Computed values

Formula	Space group	Functional	Remark	ΔE_f [eV/atom]
LaCo2Ga2	No. 129	GGA-PBEsol	-	-0.38
Nb6W	No. 148	PET-OMAD-S (machine-learned potential)	-	0.00
Hf4TiAl3	No. 69	optB88-vdW	doubtful: it includes the strain energy of another functional's geometry	-0.27
Pb6CdSnSe8	P2/m	r²SCAN	-	-0.63
Mo3PtB4	No. 47	PET-OMat-S (machine-learned potential)	-	-0.37
Mn6FeInO2	No. 225	MS-B86bl	-	-0.29
CsUAuS3	No. 63	GGA-PBEsol	-	-1.10
In2Se	P-3m1	SevenNet-0 (machine-learned potential)	-	-0.31
Ag5Ge	No. 155	optB88-vdW	-	0.07
Hf2CoN2	No. 139	MACE-MPA-0 (machine-learned potential)	-	-1.43
Mn3PtNi4	No. 139	GGA-PBEsol	-	-0.05
Ba4CoCuSi6	No. 42	GGA-PBEsol	-	-0.42
Hf2V3Rh	No. 166	DFT-LDA	doubtful: it includes the strain energy of another functional's geometry	-0.33
Zr2Nb2Ge3	C2/m	r²SCAN	-	-0.49
Ag2PbSSe2	No. 36	PET-OMAD-S (machine-learned potential)	-	-0.08
LaPdPb	P-6m2	PET-OMAD-S (machine-learned potential)	-	-0.75
Li3MoO3F3	No. 146	r²SCAN	-	-2.76
Pt2Te	P63/mmc	RPA@r2SCAN	-	-0.15
Ru3NiGa4	R-3m	SevenNet-l3i5 (machine-learned potential)	-	-0.35
Pd9SnPb2	No. 164	mBEEF	doubtful: it includes the strain energy of another functional's geometry	-0.40
LaScPtNiZn4	No. 38	GGA-PBEsol	-	-0.49
Sn5C4O	No. 71	r²SCAN	-	0.76
Na4SnPb3Br12	No. 87	GGA-PBEsol	-	-1.15
Cr6O	No. 162	HSE	doubtful: the reference from which the result counts may be unsound	0.95
Sn2Cd2S3Se	No. 25	HSE	-	-0.37
Y9ZnGa2	No. 65	HSE	-	-0.29
Sn2Hg2SeTe3	No. 166	PET-MAD-S 1.6 (machine-learned potential)	-	-0.19
Ag3VSe4	No. 44	SevenNet-l3i5 (machine-learned potential)	doubtful: it relaxed to a cell whose proportions differ from the given one's by over 8%	-0.25
Ti2Ge2Te7	No. 12	PET-OMat-S (machine-learned potential)	-	-0.26
ordered SrTe0.25Se0.75	No. 139	MS0	doubtful: it includes the strain energy of another functional's geometry	-2.12
VMoGe3As	Cm	DFT-LDA	doubtful: it includes the strain energy of another functional's geometry	-0.23
Mo3Rh2Cu3	No. 155	r²SCAN	-	0.17